First-principles data

Crystal & Symmetry & System & Functional & Density of states within about 0.2 eV of the Fermi level [states/eV per atom] \\
\hline
ZrTi$_2$Nb$_2$N$_5$ & I4mm & (110) slab, 4.4 Å slab & PBEsol & 0.679 \\